Computed values

Compound	Symmetry	Method	Magnetization M [Bohr magnetons per atom]
orthorhombic Be13C5N2	Amm2, #38	DFT-r2SCAN	0.0
orthorhombic WB	Pnma, #62	DFT-r2SCAN	0.0
TaW2Ir	P4/nmm	DFT-r2SCAN	0.0
CrNbMo2O10	Pmc21	r²SCAN+U	0.0